a 3-layer stack of WSe2 in AbA CaC AbA stacking, sites lettered from the bottom, anions in capitals, doped by two symmetric gates, carriers at 300 K, atoms held fixed by rev-vdW-DF2 with spin-orbit coupling (remark: not checked against measurements) -> fraction of holes in layer 1 from the bottom at p = 0.3×10¹³ cm⁻² 0.41, fraction of holes in layer 2 from the bottom at p = 0.3×10¹³ cm⁻² 0.18, fraction of holes in layer 3 from the bottom at p = 0.3×10¹³ cm⁻² 0.41, fraction of the doped electrons in layer 1 from the bottom at n = 0.3×10¹³ cm⁻² 0.23, fraction of the doped electrons in layer 2 from the bottom at n = 0.3×10¹³ cm⁻² 0.54, fraction of the doped electrons in layer 3 from the bottom at n = 0.3×10¹³ cm⁻² 0.23